Simulation summary

Q: What does r2SCAN with spin–orbit coupling give for C₂₀H₁₄N₄O₄ in P1̄?
A: The valence spin splitting is 0.00 meV, the valence spin splitting coefficient α is 0.00 eV Å, the conduction spin splitting is 0.00 meV and the conduction spin splitting coefficient α is 0.00 eV Å.